LC-ωPBE-D3(BJ)/SMD//B3LYP-D4 gives Al–N bond breaking in AlCl₂(H₂O)-NHAl(OH)₂(H₂O) (AlN model cluster) by H₂O₂(aq) with its O–O bond retained (3 further explicit waters, etchant at 1 mol/L, an alternative to the lowest path found, a path on which the metal first binds the new group) (remark: this method missed its lab check; the metal has fewer neighbors than in many solids, so may react far more easily than its film; the metal may hold too few waters; ωB97M-V's barriers on metals are below measured ones; forms with a further bridge, which can be much lower, were left out) an activation free energy at 25 °C (largest rise from the reactants or any earlier minimum) of 84.4 kJ mol⁻¹.
r2SCAN-D4/SMD//B3LYP-D4 gives the aqueous oxidation of the Ge-Si bond of Ge(OH)F2-SiH3 (a cluster model of SiGe) by HO2⁻ (3 further explicit waters, etchant at 1 mol/L, a second alternative to the lowest path found, multistep oxidation) (remark: this method missed its lab check; ωB97M-V's barriers for Ge and SiGe are far above those from measured etch rates) an activation free energy at 25 °C (largest rise from the reactants or any earlier minimum) of 111.7 kJ mol⁻¹.
ωB97M-V/C-PCM//B3LYP-D4 gives the aqueous oxidation of the Si-Sb bond of SiH2(OH)-SbH2 (a cluster model of antimony-doped silicon) by ClO⁻ (3 further explicit waters, etchant at 1 mol/L, one-step oxidation) (remark: this method missed its lab check; only the oxidant's O transfer was searched, and its Cl transfer may be much faster) an activation free energy at 25 °C (largest rise from the reactants or any earlier minimum) of 38.8 kJ mol⁻¹ and a log10 of the Eyring rate constant per bond (s⁻¹) at 25 °C and 1 M etchant of 6.0.
PBE0-D3(BJ)/SMD//B3LYP-D4 predicts that the acidic hydrolysis of the Si-Si bond of Si(SiH₃)₃-SiH₃ (Si cluster model) by H₃O⁺(aq) (3 further explicit waters, etchant at 1 mol/L, dissociative path) (remark: this method missed its lab check; probably too high, as the hydronium must stay beside the bond) has an activation free energy at 25 °C (largest rise from the reactants or any earlier minimum) of 208.3 kJ mol⁻¹ and a log10 of the Eyring rate constant per bond (s⁻¹) at 25 °C and 1 M etchant of -23.7.